DFT results

At the AMSET without the carriers' screening of phonons (r2SCAN's bands fitted to HSE06's, with spin-orbit coupling) level, skippenite (Bi₂TeSe₂) shows an AMSET carrier mobility at an n-type doping level of 10¹⁹ cm⁻³ and T = 900 K of 67 cm²/(V s).